Simulation summary

At the GGA-PBEsol level, orthorhombic LiTa3O8 (lithium tantalum oxide) (Pmmn, no. 59) shows an enthalpy of formation of -2.79 eV/atom.